First-principles data

With r2SCAN + transition-state theory with a kT/h prefactor, we obtain for an O vacancy near the interface of amorphous SiO2 on amorphous InGaZnO4 (1.2 Å into the amorphous InGaZnO4 from interface 2, total charge +2, reaction: H in the O vacancy + H on a nearby anion → the vacancy + H2) (remark: one path at one site in one model; the bonds that change differ from those named; may include a change elsewhere in the stack; not checked against measurements) a log10 kr (s⁻¹, ZPE-corrected, T = 125 °C) of 2.2 and a log10 kr (s⁻¹, ZPE-corrected, T = 400 °C) of 6.8.
Calculations on a Si dangling bond (backed by three C) near the interface of SiO2 on the polar faces of 4H-SiC (0.8 Å into the 4H-SiC from interface 1, the Si face, (0001), of 4H-SiC against SiO2, total charge 0, reaction: Si• + HCl → Si-Cl + H) with LC-ωPBE + transition-state theory with a kT/h prefactor (remark: one path at one site in one model; the released atom ends up bonded, not free; an end point may not be fully relaxed; not checked against measurements) yield a log10 kr (s⁻¹, ZPE-corrected, T = 125 °C) of -21.3 and a log10 kr (s⁻¹, ZPE-corrected, T = 400 °C) of -7.1.
With r2SCAN + transition-state theory with a kT/h prefactor, we obtain for a carbon dangling bond back-bonded to three silicon atoms near the interface of Al₂O₃ with the (0001) face of 4H-SiC (0.9 Å into the 4H-SiC from interface 2, the C face, (000-1), of 4H-SiC against Al2O3, total charge 0, reaction: C• + H2 → C-H + H) (remark: one path at one site in one model; the released atom ends up bonded, not free; the products have a lower arrangement; the same calculation in HSE06 missed its lab check) a log10 kr (s⁻¹, ZPE-corrected, T = 125 °C) of 10.4 and a log10 kr (s⁻¹, ZPE-corrected, T = 400 °C) of 11.7.
Calculations on a regular O atom near the interface of amorphous HfO2 on amorphous In3GaZn2O8 (1.7 Å into the amorphous In3GaZn2O8 from interface 1, total charge +1, reaction: O-H → H on another O, sought towards the channel's middle) with HSE06 + transition-state theory with a kT/h prefactor (remark: one path at one site in one model; the products have a lower arrangement; not checked against measurements) yield a log10 kr (s⁻¹, ZPE-corrected, T = 125 °C) of 8.8 and a log10 kr (s⁻¹, ZPE-corrected, T = 400 °C) of 10.7.
With r2SCAN + transition-state theory with a kT/h prefactor, we obtain for an As dangling bond with one As, one Ga and one In back-bond near the Al₂O₃/As-terminated In₀.₅Ga₀.₅As(001) interface (1.4 Å into the In0.5Ga0.5As from interface 2, the lower As-terminated (001) face of In0.5Ga0.5As against Al2O3, total charge 0, reaction: among the atoms of As• + H2O, a step that breaks O-H and forms As-H) (remark: one path at one site in one model; a more direct path may be much lower; not checked against measurements) a log10 kr (s⁻¹, ZPE-corrected, T = 125 °C) of 9.8 and a log10 kr (s⁻¹, ZPE-corrected, T = 400 °C) of 11.3.
Calculations on a regular Al-O bond near the interface between a-Al₂O₃ and the bixbyite-structure In₂O₃(001) beneath it (2.0 Å into the amorphous Al2O3 from interface 2, total charge 0, reaction: Al-O + H2 → Al-H + H-O) with r2SCAN + transition-state theory with a kT/h prefactor (remark: one path at one site in one model; may include a change elsewhere in the stack; an end point may not be fully relaxed; not checked against measurements) yield a log10 kr (s⁻¹, ZPE-corrected, T = 125 °C) of 6.9 and a log10 kr (s⁻¹, ZPE-corrected, T = 400 °C) of 9.6.
With HSE06 + transition-state theory with a kT/h prefactor, we obtain for oxygen vacancy (V_O) close to the interface between amorphous Al₂O₃ and amorphous InGaZnO₄ (0.6 Å into the amorphous Al2O3 from interface 1, total charge 0, reaction: the O vacancy + H2 → 2 H on its cations) (remark: one path at one site in one model; an end point may not be fully relaxed; may include a change elsewhere in the stack; its electrons have left the vacancy; not checked against measurements) a log10 kr (s⁻¹, ZPE-corrected, T = 125 °C) of 2.7 and a log10 kr (s⁻¹, ZPE-corrected, T = 400 °C) of 7.1.
Calculations on a Si dangling bond (backed by two Si and one Ge, a centre of the Pb family) near the interface of SiO₂ on Si₀.₇₅Ge₀.₂₅(001) with the in-plane lattice parameter of the Si₀.₇₅Ge₀.₂₅ fixed to that of Si (0.9 Å into the Si0.75Ge0.25 from interface 1, total charge +1, reaction: Si-H + H in a bond of the channel → bare Si + H2) with HSE06 + transition-state theory with a kT/h prefactor (remark: one path at one site in one model; this method missed its lab check) yield a log10 kr (s⁻¹, ZPE-corrected, T = 125 °C) of 5.6 and a log10 kr (s⁻¹, ZPE-corrected, T = 400 °C) of 8.8.
With r2SCAN + transition-state theory with a kT/h prefactor, we obtain for a Si dangling bond (backed by two Ge and one O) near the interface of HfO2/SiO2 on Si0.75Ge0.25(001) strained to Si (0.4 Å into the Si0.75Ge0.25 from interface 4, the lower (001) face of Si0.75Ge0.25 against SiO2, total charge -1, reaction: Si-H → bare Si + H in a nearby bond) (remark: one path at one site in one model; the bonds that change differ from those named; the same calculation in HSE06 missed its lab check) a log10 kr (s⁻¹, ZPE-corrected, T = 125 °C) of 6.2 and a log10 kr (s⁻¹, ZPE-corrected, T = 400 °C) of 9.2.
With HISS + transition-state theory with a kT/h prefactor, we obtain for a Si dangling bond (backed by three Si, a model of the Pb1 centre) near the interface of Si₄O₅N₂ on (001) silicon (1.0 Å into the Si from interface 2, total charge -1, reaction: Si-H → bare Si + H in a nearby bond) (remark: one path at one site in one model; the products have a lower arrangement; a carrier stays in the bands, so the reacting atoms have another charge; the same calculation in HSE06 missed its lab check) a log10 kr (s⁻¹, ZPE-corrected, T = 125 °C) of 7.9 and a log10 kr (s⁻¹, ZPE-corrected, T = 400 °C) of 10.2.
Calculations on a gallium dangling bond back-bonded to three nitrogen atoms near the interface of Al₂O₃ with the (0001) surface of Al₀.₂₅Ga₀.₇₅N (0.9 Å into the Al0.25Ga0.75N from interface 1, the Ga face, (0001), of Al0.25Ga0.75N against Al2O3, total charge 0, reaction: Ga-H + HF → Ga-F + H2) with r2SCAN + transition-state theory with a kT/h prefactor (remark: one path at one site in one model; an end point may not be fully relaxed; the products have a lower arrangement; not checked against measurements) yield a log10 kr (s⁻¹, ZPE-corrected, T = 125 °C) of 2.2 and a log10 kr (s⁻¹, ZPE-corrected, T = 400 °C) of 6.8.
Calculations on regular network Zn-O bond near the interface of a-InGaZnO₄ with an a-HfO₂ overlayer (0.4 Å into the amorphous HfO2 from interface 1, total charge 0, reaction: Zn-O + H2 → Zn-H + H-O) with HISS + transition-state theory with a kT/h prefactor (remark: one path at one site in one model; the products have a lower arrangement; not checked against measurements) yield a log10 kr (s⁻¹, ZPE-corrected, T = 125 °C) of 8.7 and a log10 kr (s⁻¹, ZPE-corrected, T = 400 °C) of 10.7.
Calculations on a near-interface dangling-bond defect on a Si atom bonded to three other Si atoms, in HfO₂/SiO₂ on (001) silicon (0.4 Å into the Si from interface 1, the upper (001) face of Si against SiO2, total charge 0, reaction: Si-H → bare Si + H in a nearby bond) with RPBE + transition-state theory with a kT/h prefactor (remark: one path at one site in one model; the products have a lower arrangement; the same calculation in HSE06 missed its lab check) yield a log10 kr (s⁻¹, ZPE-corrected, T = 125 °C) of 7.1 and a log10 kr (s⁻¹, ZPE-corrected, T = 400 °C) of 9.7.
Calculations on a regular Hf-O bond near the interface of HfO2 on Si(001) (1.7 Å into the amorphous HfO2 from interface 1, the upper (001) face of Si against HfO2, total charge 0, reaction: among the atoms of Hf-O + H2, a step that breaks Si-O and H-H and forms Si-H, O-Hf and O-H) with HISS + transition-state theory with a kT/h prefactor (remark: one path at one site in one model; a more direct path may be much lower; an end point may not be fully relaxed; more than one step, with one saddle converged; not checked against measurements) yield a log10 kr (s⁻¹, ZPE-corrected, T = 125 °C) of -1.3 and a log10 kr (s⁻¹, ZPE-corrected, T = 400 °C) of 4.7.
With RPBE + transition-state theory with a kT/h prefactor, we obtain for an O dangling bond (backed by one Si) near the interface of SiO2 on Si(001) (3.8 Å into the amorphous SiO2 from interface 1, total charge 0, reaction: O-H + H′2 → O-H′ + HH′) (remark: one path at one site in one model; the same calculation in HSE06 missed its lab check) a log10 kr (s⁻¹, ZPE-corrected, T = 125 °C) of -22.0 and a log10 kr (s⁻¹, ZPE-corrected, T = 400 °C) of -7.5.
With r2SCAN + transition-state theory with a kT/h prefactor, we obtain for an O vacancy near the interface of amorphous HfO2 on amorphous In2O3 (2.4 Å into the amorphous In2O3 from interface 1, total charge 0, reaction: the O vacancy + H2 → 2 H on its cations) (remark: one path at one site in one model; a route with other bond changes is lower; may include a change elsewhere in the stack; not checked against measurements) a log10 kr (s⁻¹, ZPE-corrected, T = 125 °C) of 1.3 and a log10 kr (s⁻¹, ZPE-corrected, T = 400 °C) of 6.3.
With LC-ωPBE + transition-state theory with a kT/h prefactor, we obtain for the interface of SiO₂ on Si₀.₅Ge₀.₅(001) (strained to match Si) with a nearby Si dangling bond whose three back bonds go to Ge, O and Si (0.7 Å into the Si0.5Ge0.5 from interface 2, total charge 0, reaction: Si• + H2O → Si-OH + H) (remark: one path at one site in one model; the released atom ends up bonded, not free; not checked against measurements) a log10 kr (s⁻¹, ZPE-corrected, T = 125 °C) of -0.5 and a log10 kr (s⁻¹, ZPE-corrected, T = 400 °C) of 5.2.
Calculations on host O atom near the interface of a-Al₂O₃ on a-InGaZn₄O₇ (1.3 Å into the amorphous Al2O3 from interface 2, total charge +1, reaction: O-H → H on another O, sought towards the channel's middle) with HISS + transition-state theory with a kT/h prefactor (remark: one path at one site in one model; the products have a lower arrangement; not checked against measurements) yield a log10 kr (s⁻¹, ZPE-corrected, T = 125 °C) of 9.8 and a log10 kr (s⁻¹, ZPE-corrected, T = 400 °C) of 11.3.
Calculations on a near-interface Si dangling bond backed by three Si, Al₂O₃ on Si(001) (0.9 Å into the Si from interface 1, the upper (001) face of Si against Al2O3, total charge 0, reaction: Si• + H2O → Si-OH + H) with r2SCAN + transition-state theory with a kT/h prefactor (remark: one path at one site in one model; the bonds that change differ from those named; the released atom ends up bonded, not free; not checked against measurements) yield a log10 kr (s⁻¹, ZPE-corrected, T = 125 °C) of -10.1 and a log10 kr (s⁻¹, ZPE-corrected, T = 400 °C) of -0.5.
With r2SCAN + transition-state theory with a kT/h prefactor, we obtain for regular network Zn-O bond near the interface of a-In₃GaZn₂O₈ with an a-Al₂O₃ overlayer (0.6 Å into the amorphous In3GaZn2O8 from interface 2, total charge 0, reaction: Zn-O + H2 → Zn-H + H-O) (remark: one path at one site in one model; may include a change elsewhere in the stack; not checked against measurements) a log10 kr (s⁻¹, ZPE-corrected, T = 125 °C) of 0.6 and a log10 kr (s⁻¹, ZPE-corrected, T = 400 °C) of 5.9.
With HISS + transition-state theory with a kT/h prefactor, we obtain for an N vacancy near the interface of Si3N4 on the polar faces of GaN (3.9 Å into the GaN from interface 1, the Ga face, (0001), of GaN against Si3N4, total charge +2, reaction: H in the N vacancy → the vacancy + H on a nearby anion) (remark: one path at one site in one model; a higher saddle may be missing; the products have a lower arrangement; not checked against measurements) a log10 kr (s⁻¹, ZPE-corrected, T = 125 °C) of -0.8 and a log10 kr (s⁻¹, ZPE-corrected, T = 400 °C) of 5.1.
With r2SCAN + transition-state theory with a kT/h prefactor, we obtain for a regular Si-O bond near the interface of amorphous HfO2 on amorphous SiO2 (1.3 Å into the amorphous SiO2 from interface 1, total charge 0, reaction: Si-O + H2 → Si-H + H-O) (remark: one path at one site in one model; the products have a lower arrangement; not checked against measurements) a log10 kr (s⁻¹, ZPE-corrected, T = 125 °C) of 2.8 and a log10 kr (s⁻¹, ZPE-corrected, T = 400 °C) of 7.2.
Calculations on an Si2=N• dangling bond near the Si₃N₄/polar Al₀.₂₅Ga₀.₇₅N interfaces (3.3 Å into the amorphous Si3N4 from interface 2, the N face, (000-1), of Al0.25Ga0.75N against Si3N4, total charge 0, reaction: N• + H2 → N-H + H) with RPBE + transition-state theory with a kT/h prefactor (remark: one path at one site in one model; the released atom ends up bonded, not free; more than one step, with one saddle converged; not checked against measurements) yield a log10 kr (s⁻¹, ZPE-corrected, T = 125 °C) of -0.4 and a log10 kr (s⁻¹, ZPE-corrected, T = 400 °C) of 5.3.
With r2SCAN + transition-state theory with a kT/h prefactor, we obtain for oxygen vacancy (V_O) close to the interface between amorphous ZrO₂ and amorphous SiO₂ (1.2 Å into the amorphous ZrO2 from interface 1, total charge 0, reaction: the O vacancy + H2 → 2 H on its cations) (remark: one path at one site in one model; the bonds that change differ from those named; the H2 is bound to the site; may include a change elsewhere in the stack; not checked against measurements) a log10 kr (s⁻¹, ZPE-corrected, T = 125 °C) of -7.5 and a log10 kr (s⁻¹, ZPE-corrected, T = 400 °C) of 1.1.